LiRh<sub>2</sub>Si<sub>2</sub>(111) surface (space group #127) | DFT (r2SCAN) | work function 4.33 eV